[r2SCAN+rVV10//rev-vdW-DF2] reaction MoHCp(CO)3* → MoCp(CO)3* + H* on Mo(110) precovered with 9.1 NH per nm², A = 1.75 nm² (remark: the same calculation in rev-vdW-DF2 missed its lab check on clean surfaces' barriers; the layer has a lower arrangement that the search missed; no saddle was found on the path): E_max of the proposed path vs. gas-phase reactant = -4.59 eV, coverage-induced shift of the proposed path's energy maximum (vs. clean surface, gas-phase reference) = 1.38 eV